Computed values

| Crystal | Space group | Functional | Excess enthalpy over a mechanical mixture of C2/c Cs₃BAs₂ and C2/c Cs₃GaAs₂ [meV/atom] |
|---|---|---|---|
| Cs₆GaBAs₄ | C2 | PBEsol+D3(BJ) | 8.971 |